Formula & Symmetry & System & Functional & Remark & Result \\
\hline
Cr-Al compound Cr$_{4}$Al & - & thin film exposing the (110) face, about 9 Å thick ({310} on the underlying cubic axes), with V for the outermost Cr & DFT (PBEsol) & - & average distance from each atom to its closest neighbor 2.362 Å; thickness excluding van der Waals radii 8.316 Å; d$_{NN}$ between a substituted site and the rest of the film 2.215 Å \\
LaTl$_{2}$BiSe$_{4}$ (lanthanum thallium bismuth selenide) & P2/m, no. 10 & neutral Bi vacancy defect (Vac$_\text{Bi}$), 32-atom cell & r2SCAN meta-GGA & doubtful: the moment doesn't fit the electron count, so bands are partly filled on this k-mesh & calculated widest DOS gap near the Fermi level E$_{F}$ 0.706 eV; calculated occupied-unoccupied gap 0.000 eV \\